Within HSE06 on r²SCAN geometries, an O atom (bonded to 2 Ga and 1 Zn; 3.81 Å from the defect) at an O vacancy (charge +2; the missing O was bonded to 1 Ga and 2 Zn; nearest metals Zn at 2.2 Å, Ga at 2.3 Å, Zn at 2.5 Å, Zn at 3.1 Å and Ga at 3.7 Å) in low-density amorphous InGaZnO4 (5.53 g/cm³) (remark: such values missed their lab check; a learned potential made the glass) is found to have a ¹⁷O QCC (C_Q) of 5.17 MHz.

Ir(CH2CHCH2)3/Al(CH3)2Cl/H2 thermal ALD of IrAl (dosed in that order) on Al/Ir-terminated IrAl(110) (doses: 10 Pa for 2 s then 100 Pa for 10 s then 100 Pa for 10 s, with 5 s purges) was studied in a mean-field microkinetic model on optB88-vdW//rev-vdW-DF2 (worse than guessing on published processes) (remark: this model missed its lab check; the model has no sink for the precursor's carbon, so any that stays limits growth; no sign that the precursor is stable; some by-products' volatility is assumed), where its ALD window upper limit (scan range 50–400 °C) equals 400 °C.

Within ωB97M-V//ωB97X-D3(BJ), Mo(CO)3⁺ formation from gaseous MoCl(CO)3⁺ by neutral loss of Cl (remark: not checked against measurements) is found to have a fragmentation energy at 0 K of 3.35 eV.

Within optB88-vdW//rev-vdW-DF2, the conversion of Mo(NH2)Br* and H* to Mo(NH2)* and HBr* on the mixed Mo–N termination of β-Mo2N(001) (remark: this method puts whole depositions too far uphill; the program warned about an electronic state) is found to have a ΔE_r (each adsorbed species calculated separately) of 2.67 eV.